Simulation summary

crystal  symmetry  theory  result
LiFeGeO$_{4}$  R3  r2SCAN+U  mass per unit volume 3.69 g/cc; E$_{hull}$ (compound itself excluded from the hull) 22 meV atom⁻¹
MgMo$_{2}$O$_{4}$  I$\bar{4}$m2  DFT-r2SCAN  mass per unit volume 6.23 g/cc; E$_{hull}$ (compound itself excluded from the hull) 154 meV atom⁻¹; cohesive energy (E$_{coh}$) 5.58 eV/atom